{"formula": "Pd7Te3", "sg": "C2/m", "xc": "r²SCAN", "shear modulus μ [GPa]": 24, "Young's modulus E [GPa]": 66}
{"formula": "KTaWSi4N8", "sg": "Pmm2", "xc": "r²SCAN", "shear modulus μ [GPa]": 61, "Young's modulus E [GPa]": 159}
{"formula": "Li₈Ti₃TaN₈", "sg": "P3̄m1", "xc": "r²SCAN", "shear modulus μ [GPa]": 127, "Young's modulus E [GPa]": 292}
{"formula": "La₃ThSi₈", "sg": "C222", "xc": "r²SCAN", "shear modulus μ [GPa]": 37, "Young's modulus E [GPa]": 98}
{"formula": "BaPb2", "sg": "Pnma", "xc": "r²SCAN", "shear modulus μ [GPa]": 12, "Young's modulus E [GPa]": 31}
{"formula": "TiNb₃", "sg": "R3̄m", "xc": "r²SCAN", "shear modulus μ [GPa]": 35, "Young's modulus E [GPa]": 99, "experiment": "Ti0.25Nb0.75 (alloy, Im-3m): Young's modulus 104 GPa (298 K, dynamic impact)"}
{"formula": "Y3Si5", "sg": "P-62m", "xc": "r²SCAN", "shear modulus μ [GPa]": 63, "Young's modulus E [GPa]": 149}
{"formula": "ordered Mg₀.₅Zn₀.₅Te", "sg": "P3m1", "xc": "r²SCAN+rVV10", "shear modulus μ [GPa]": 17, "Young's modulus E [GPa]": 45}
{"formula": "KYHf₃CN₄", "sg": "R3m", "xc": "r²SCAN", "shear modulus μ [GPa]": 99, "Young's modulus E [GPa]": 245}
{"formula": "MgMoF₆", "sg": "R3̄", "xc": "r²SCAN+U+rVV10", "shear modulus μ [GPa]": 28, "Young's modulus E [GPa]": 64}
{"formula": "Hf₂GeN₄", "sg": "Fd3̄m", "xc": "r²SCAN", "shear modulus μ [GPa]": 140, "Young's modulus E [GPa]": 349}
{"formula": "LiGaSb₄", "sg": "F222", "xc": "r²SCAN+rVV10", "shear modulus μ [GPa]": 14.4, "Young's modulus E [GPa]": 36.9}
{"formula": "Pt₂In₂As", "sg": "P3m1", "xc": "r²SCAN", "shear modulus μ [GPa]": 14, "Young's modulus E [GPa]": 41}
{"formula": "MgPtO3", "sg": "R-3", "xc": "r²SCAN", "shear modulus μ [GPa]": 75, "Young's modulus E [GPa]": 198}
{"formula": "Pt₇I₈Br₆", "sg": "Cmce", "xc": "r²SCAN", "shear modulus μ [GPa]": 3, "Young's modulus E [GPa]": 8}
{"formula": "Cs₃CuSiTe₄", "sg": "P2₁/c", "xc": "r²SCAN", "shear modulus μ [GPa]": 5, "Young's modulus E [GPa]": 13}